Computed values

Crystal & Symmetry & Case & Functional & Result \\
\hline
CaFe$_{2}$Si$_{4}$O$_{12}$ & C2, no. 5 & - & r²SCAN+U and HSE06 & maximum polar LO phonon wavenumber 1164 cm⁻¹ \\
chalcopyrite AgAlS$_{2}$ & I$\bar{4}$2d, no. 122 & at 300 K & r2SCAN meta-GGA & cubic anharmonic force as a percentage of the harmonic force at classical thermal displacements 21; % of heat-carrying phonon scattering from 4ph processes 30; percentage of κ$_{lat}$ carried by phonon coherences 15 \\
ordered AgSn$_{0.5}$Ge$_{0.5}$S$_{2}$ & Pmn2$_{1}$, no. 31 & - & r²SCAN+SOC & intrinsic a-axis thermopower at 900 K 325 μV/K; S$_{b}$ (undoped, 900 K) 379 μV/K; intrinsic Seebeck coefficient along the c axis at 900 K -857 μV/K \\
NiAsSe & P2$_{1}$3, no. 198 & - & r2SCAN meta-GGA & Ni root mean square displacement (1D RMSD) at 0 K 0.041 Å; As root mean square displacement (1D RMSD) at 0 K 0.039 Å; Se root mean square displacement (1D RMSD) at 0 K 0.038 Å \\